DD-RSH-CAM run on Ba2As2O7 (Imma, #74) finished: calculated E_g = 3.23 eV
r2SCAN+rVV10 run on Ge2As2Te5 (P-3m1, #164), ε_[11-20] = -2.25%, uniaxial finished: calculated E_g = 0.18 eV
MS-B86bl run on rock-salt CdS (Fm-3m), +1% uniaxial strain along [111] finished: calculated E_g = 0.51 eV [experimental value: unstrained CdS (wurtzite, zincblende): band gap = 2.42 eV (300 K, direct)]
GGA-PBEsol run on Cu2ZnSiS2Te2 (C2, #5), +1.5% biaxial strain in (001), no Poisson relaxation finished: calculated E_g = 0.59 eV